First-principles data

Task: estimate the harmonic transition-state theory on RPBE//rev-vdW-DF2 result for Ir(cod)(Cp)* → Ir(cyclo[CCH$_2$CH$_2$CHCHCH$_2$CH$_2$CH])(Cp)* + H* on Ir(211) (cod: 1,5-cyclooctadiene) (remark: an adsorbate's ring lies on the surface, and has nearly left its metal; the barrier may be far too high, as the path may not begin at the reactant's lowest pose).
Answer: log10 of the forward rate coefficient in s⁻¹ at 200 °C 2.2, log10 of the forward rate coefficient in s⁻¹ at 300 °C 4.1 and log10 of the forward rate coefficient in s⁻¹ at 400 °C 5.4

Q: What does harmonic transition-state theory on RPBE//rev-vdW-DF2 give for the reaction MoO2Br2* + SiCl3* → MoO2Br* + SiBrCl3* on Si-terminated Mo5Si3(110) (remark: only an estimate, as no saddle converged)?
A: The log10 of the forward rate coefficient in s⁻¹ per surface site at 200 °C, for unit coverages of the reactants is -4.0, the log10 of the forward rate coefficient in s⁻¹ per surface site at 300 °C, for unit coverages of the reactants is -0.9, the log10 of the forward rate coefficient in s⁻¹ per surface site at 400 °C, for unit coverages of the reactants is 1.3 and the base-10 logarithm of the per-site reverse rate constant in s⁻¹ at 300 °C and unit coverages is 0.5.

Q: What does harmonic transition-state theory on r²SCAN+rVV10//rev-vdW-DF2 give for the reaction SiH3CH3* → CH3* + SiH3* on Si-terminated HfSi(210) (axes b < c < a) (remark: the same calculation in rev-vdW-DF2 missed its lab check on barriers)?
A: The log10 of the forward rate coefficient in s⁻¹ at 200 °C is 0.5, the log10 of the forward rate coefficient in s⁻¹ at 300 °C is 2.6, the log10 of the forward rate coefficient in s⁻¹ at 400 °C is 4.1, the base-10 logarithm of the per-site reverse rate constant in s⁻¹ at 300 °C and unit coverages is 7.3 and the log10 of the reaction probability per gas-surface collision at 300 °C is -2.5.

Q: What does harmonic transition-state theory on optB88-vdW//rev-vdW-DF2 give for the reaction Rh(MeCp)(chd)* → Rh(chd)* + (MeCp)* on Rh(111) precovered with 7.6 O per nm² (1.57 nm² cell, chd: 1,3-cyclohexadiene) (remark: the same calculation in rev-vdW-DF2 missed its lab check on clean surfaces' barriers; includes a transfer of charge that depends on the cell, and is probably overstated; the layer has a lower arrangement that the search missed; the search may have missed a lower arrangement of the layer; may be too fast, as any rise to the separated fragments isn't counted)?
A: The log10 of the forward rate coefficient in s⁻¹ at 200 °C is 3.1, the log10 of the forward rate coefficient in s⁻¹ at 300 °C is 4.9 and the log10 of the forward rate coefficient in s⁻¹ at 400 °C is 6.1.

Task: estimate the harmonic transition-state theory on rev-vdW-DF2 result for the reaction Cu(hfac)(vtms)* → Cu(hfac)* + vtms* on Al/Cu-terminated θ-CuAl2(101) (hfac: hexafluoroacetylacetonate, vtms: vinyltrimethylsilane, SiC5H12) (remark: this method missed its lab check on barriers).
Answer: log10 of the forward rate coefficient in s⁻¹ at 200 °C 10.6, log10 of the forward rate coefficient in s⁻¹ at 300 °C 11.0, log10 of the forward rate coefficient in s⁻¹ at 400 °C 11.4, base-10 logarithm of the per-site reverse rate constant in s⁻¹ at 300 °C and unit coverages 3.8 and log10 of the reaction probability per gas-surface collision at 300 °C 0.0

Task: estimate the harmonic transition-state theory on optB88-vdW//rev-vdW-DF2 result for the reaction Al(CH3)3* → Al(CH3)2* + CH3* on Al/Sc-terminated Al3Sc(111) precovered with 2.5 (MeCp) per nm² (2.03 nm² cell) (remark: the same calculation in rev-vdW-DF2 missed its lab check on clean surfaces' barriers; the surface itself rearranges; the layer rearranges into a higher form than its reference, and a lower one may exist; may include a further rebuilding of the surface).
Answer: log10 of the forward rate coefficient in s⁻¹ at 200 °C 4.8, log10 of the forward rate coefficient in s⁻¹ at 300 °C 5.8, log10 of the forward rate coefficient in s⁻¹ at 400 °C 6.5 and base-10 logarithm of the per-site reverse rate constant in s⁻¹ at 300 °C and unit coverages 8.1

Task: estimate the harmonic transition-state theory on optB88-vdW//rev-vdW-DF2 result for the reaction Zr(CH3O)(MeCp)2(CH3)* → Zr(cyclo[C(CH3)CHCCHCH])(CH3O)(MeCp)(CH3)* + H* on Al-terminated D023-ZrAl3(110) (remark: the same calculation in rev-vdW-DF2 missed its lab check on barriers).
Answer: log10 of the forward rate coefficient in s⁻¹ at 200 °C 4.3, log10 of the forward rate coefficient in s⁻¹ at 300 °C 5.8, log10 of the forward rate coefficient in s⁻¹ at 400 °C 6.9, base-10 logarithm of the per-site reverse rate constant in s⁻¹ at 300 °C and unit coverages 1.3 and log10 of the reaction probability per gas-surface collision at 300 °C -1.9

Task: estimate the harmonic transition-state theory on optB88-vdW//rev-vdW-DF2 result for RuOF$_4$* → RuOF$_3$* + F* on Ru(0001) already carrying 7.9 × 10¹⁴ CO/cm² (1.02 nm² cell) (remark: the same calculation in rev-vdW-DF2 missed its lab check on clean surfaces' barriers; may be too fast, as any rise to the separated fragments isn't counted).
Answer: log10 of the forward rate coefficient in s⁻¹ at 200 °C 9.7, log10 of the forward rate coefficient in s⁻¹ at 300 °C 10.4, log10 of the forward rate coefficient in s⁻¹ at 400 °C 10.8 and decadic logarithm of the reactive sticking coefficient at 300 °C in the absence of blocking by the layer 0.0